First-principles data

Calculations on the first transition state in the aqueous cleavage of the Ga-O bond of Ga(OH)2(H2O)-OGa(OH)2(H2O) (a cluster model of Ga2O3) by HO2⁻ (keeping its O-O bond) (3 further explicit waters, etchant at 1 mol/L, a path on which the metal first binds the new group; at this point: Ga-O forms and H transfer) with ωB97M-V/SMD//B3LYP-D4 yield a Wiberg bond index of the Ga–O bond to the leaving group of 0.43, an IAO-derived charge of the gallium center of 1.29 e, an IAO-derived partial atomic charge on the O being displaced of -0.82 e and a Wiberg bond index of the forming Ga–O bond of 0.32.